Computed values

Crystal  System  Theory  Remark  Oxygen-17 quadrupolar coupling C_Q [MHz]  Quadrupolar asymmetry parameter η_Q
a-InGaZnO4 (low density, 4.75 g/cc)  O atom (bonded to 1 Ga and 2 Zn; 3.28 Å from the defect) at an O vacancy holding one H (charge -1; as H on metal; the missing O was bonded to 2 In and 1 Ga; nearest metals Ga at 1.8 Å, In at 2.2 Å, Zn at 2.7 Å, Ga at 3.0 Å and In at 3.2 Å)  DFT-r2SCAN  such values missed their lab check; a learned potential made the glass; it may ionize in a larger cell; metals trap two of the electrons, and in HSE06 such forms are almost never as stable as charge +1; the sign means little, as η is near 1  -4.66  0.93